Computed values

At the r²SCAN level, cubic Ni4Co25 (I-43m) shows an EFG tensor eigenvalue V_zz for Ni of -0.46 ×10²¹ V/m², an asymmetry parameter of the electric field gradient at Ni of 0.00, a magnitude of the Ni quadrupole coupling constant of 1.79 MHz and a highest Ni NQR frequency of 0.896 MHz.
At the r²SCAN level, tetragonal Pd2Y2Ca (P4/mbm) shows an EFG tensor eigenvalue V_zz for Pd of -4.63 ×10²¹ V/m², an asymmetry parameter of the electric field gradient at Pd of 0.33, a magnitude of the Pd quadrupole coupling constant of 73.9 MHz and a highest Pd NQR frequency of 21.7 MHz.
At the r²SCAN level, orthorhombic Pd3B (Pnma) shows an EFG tensor eigenvalue V_zz for B of -0.42 ×10²¹ V/m², an asymmetry parameter of the electric field gradient at B of 0.51, a magnitude of the B quadrupole coupling constant of 0.408 MHz and a highest B NQR frequency of 0.212 MHz.
At the r²SCAN level, Sc4S (R-3m) shows an EFG tensor eigenvalue V_zz for S of 1.36 ×10²¹ V/m², an asymmetry parameter of the electric field gradient at S of 0.00, a magnitude of the S quadrupole coupling constant of 2.29 MHz and a highest S NQR frequency of 1.14 MHz.
At the r2SCAN+U level, triclinic MgMn2P2O8F2 (P1) shows an EFG tensor eigenvalue V_zz for Mg of 1.54 ×10²¹ V/m², an asymmetry parameter of the electric field gradient at Mg of 0.76, a magnitude of the Mg quadrupole coupling constant of 7.40 MHz and a highest Mg NQR frequency of 2.04 MHz.
According to r²SCAN, 2H-AgGaO2 (P63/mmc) has an EFG tensor eigenvalue V_zz for O of 2.62 ×10²¹ V/m², an asymmetry parameter of the electric field gradient at O of 0.00, a magnitude of the O quadrupole coupling constant of 1.62 MHz and a highest O NQR frequency of 0.487 MHz.
At the r2SCAN+U level, monoclinic CrSc2MnO6 (P2_1/c) shows an EFG tensor eigenvalue V_zz for Cr of 1.89 ×10²¹ V/m², an asymmetry parameter of the electric field gradient at Cr of 0.70, a magnitude of the Cr quadrupole coupling constant of 6.86 MHz, a highest Cr NQR frequency of 3.70 MHz, an EFG tensor eigenvalue V_zz for Mn of 1.32 ×10²¹ V/m² and an asymmetry parameter of the electric field gradient at Mn of 0.35.
At the r2SCAN+rVV10 level, tetragonal Sn2Cs3Cl7 (I4/mmm) shows an EFG tensor eigenvalue V_zz for Sn of -0.63 ×10²¹ V/m² and an asymmetry parameter of the electric field gradient at Sn of 0.00.
According to r²SCAN, tetragonal Pd4LaSr3 (P4/mmm) has an EFG tensor eigenvalue V_zz for La of 1.93 ×10²¹ V/m², an asymmetry parameter of the electric field gradient at La of 0.00, a magnitude of the La quadrupole coupling constant of 9.63 MHz and a highest La NQR frequency of 2.06 MHz.
At the r²SCAN level, tetragonal Pt9Zr2Mg (P4/mmm) shows an EFG tensor eigenvalue V_zz for Mg of 0.11 ×10²¹ V/m², an asymmetry parameter of the electric field gradient at Mg of 0.00, a magnitude of the Mg quadrupole coupling constant of 0.522 MHz and a highest Mg NQR frequency of 0.157 MHz.
According to r²SCAN, trigonal Zn8RuSc3 (P3m1) has an EFG tensor eigenvalue V_zz for Ru of 1.32 ×10²¹ V/m², an asymmetry parameter of the electric field gradient at Ru of 0.00, a magnitude of the Ru quadrupole coupling constant of 14.7 MHz and a highest Ru NQR frequency of 4.40 MHz.
At the r²SCAN level, Ta6MnAl (Pm-3) shows an EFG tensor eigenvalue V_zz for Ta of 21.1 ×10²¹ V/m², an asymmetry parameter of the electric field gradient at Ta of 0.67, a magnitude of the Ta quadrupole coupling constant of 1618 MHz, a highest Ta NQR frequency of 330 MHz, an EFG tensor eigenvalue V_zz for Mn of 0.00 ×10²¹ V/m² and an EFG tensor eigenvalue V_zz for Al of 0.00 ×10²¹ V/m².
At the r²SCAN level, monoclinic NiZr2 (C2/m) shows an EFG tensor eigenvalue V_zz for Ni of 6.43 ×10²¹ V/m², an asymmetry parameter of the electric field gradient at Ni of 0.56, a magnitude of the Ni quadrupole coupling constant of 25.2 MHz and a highest Ni NQR frequency of 13.2 MHz.
At the r²SCAN level, orthorhombic TiHfN (Cmmm) shows an EFG tensor eigenvalue V_zz for Hf of 19.0 ×10²¹ V/m², an asymmetry parameter of the electric field gradient at Hf of 0.69, a magnitude of the Hf quadrupole coupling constant of 1552 MHz, a highest Hf NQR frequency of 316 MHz, an EFG tensor eigenvalue V_zz for Ti of 5.05 ×10²¹ V/m² and an asymmetry parameter of the electric field gradient at Ti of 0.56.
At the r²SCAN level, orthorhombic AlRuSc (Pnma) shows an EFG tensor eigenvalue V_zz for Sc of 1.58 ×10²¹ V/m², an asymmetry parameter of the electric field gradient at Sc of 0.15, a magnitude of the Sc quadrupole coupling constant of 8.41 MHz, a highest Sc NQR frequency of 1.80 MHz, an EFG tensor eigenvalue V_zz for Ru of -6.29 ×10²¹ V/m² and an asymmetry parameter of the electric field gradient at Ru of 0.29.
At the r²SCAN level, orthorhombic SnAu2Mg (Cmcm) shows an EFG tensor eigenvalue V_zz for Mg of 0.29 ×10²¹ V/m², an asymmetry parameter of the electric field gradient at Mg of 0.80, a magnitude of the Mg quadrupole coupling constant of 1.39 MHz, a highest Mg NQR frequency of 0.379 MHz, an EFG tensor eigenvalue V_zz for Sn of 7.92 ×10²¹ V/m² and an asymmetry parameter of the electric field gradient at Sn of 0.70.